Within PBEsol+DMFT, the (001) face of Zr6Ru5Pd in #71 (6.9 Å film) is found to have a largest lasting moment of a d shell in the paramagnet of 0.072 μB, a largest instantaneous moment of a d shell of 1.494 μB and a mass enhancement of the quasiparticles of 1.061.

Within r2SCAN+D3(BJ), a neutral W-site vacancy (VW) (site 2 of 2) in Nb3W4 in #146 (35-atom cell, Nb-rich) is found to have a defect formation energy of 4.38 eV.

Within rev-vdW-DF2, ordered Cd0.25Hg0.75O in #6 is found to have a hole mass (harmonic mean over directions) of 1.298 m_e and a median energy of the optical transitions of 4.251 eV.

Within r2SCAN, Ti6V6MnCu2 in #69 is found to have a mean distance from Cu to its 8 nearest neighbours of 2.651 Å.

InB2NSb2 in #8 was studied in PBEsol, where its volume equals 17.4 Å³/atom.

Cu substituting for Ge in GeSb4S7 in P-3m1 (1 in 4) was studied in LDA (remark: doubtful: it includes the strain energy of another functional's geometry), where its substitution energy equals 0.85 eV.

The (001) face of CoPt2 in #63 (3.8 Å film) was studied in r2SCAN, where its net moment equals 1.08 μB/atom.

Within r2SCAN, Mg on the In site (MgIn) in ordered InP0.25As0.25Sb0.5 in #121 (1 in 16) is found to have a lattice constant a of 6.288 Å, a lattice constant c of 12.48 Å, a mean distance from the doped site to its 4 nearest neighbours of 2.691 Å and a change in volume per atom of -0.824 %.

The (10-10) face of NiGaF6 in #148 (5.6 Å film) was studied in HSE06, where its largest spin moment on one atom equals 2.188 μB.

V2IrTe6 in #12 was studied in HSE06, where its calculated band gap equals 0.00 eV.

The (010) face of InGaBP3 in #8 (9.1 Å film) was studied in PBEsol, where its surface energy equals 0.68 J/m2.

Within PBEsol, the (100) face of Ga2STe2 in #44 (10.3 Å film) is found to have an electron affinity of 4.10 eV.

Within SCAN+rVV10, Ir on the Ru site (Ir_Ru) in half-Heusler VRuSb in #216 (1 in 8) (remark: doubtful: the moment doesn't fit the electron count, so bands are partly filled on this k-mesh) is found to have a calculated widest gap near the Fermi level of 0.335 eV and a calculated gap between filled and empty levels of 0.000 eV.

The (10-11) face of ScTi3In3 in #176 (7.8 Å film) was studied in r2SCAN, where its work function equals 3.96 eV.

The (10-10) face of CrRh2 in #194 (9.2 Å film) was studied in PBEsol (remark: doubtful), where its density of states within about 0.2 eV of the Fermi level equals 1.093 states/eV per atom, its spin polarisation near the Fermi level equals 6.68 % and its largest spin moment on one atom equals 1.862 μB.

The (110) face of Ba2YOsO6 in #225 (5.9 Å film) was studied in HSE06 (remark: not the ground state; doubtful: it includes the strain energy of another functional's geometry), where its surface energy equals 1.41 J/m2.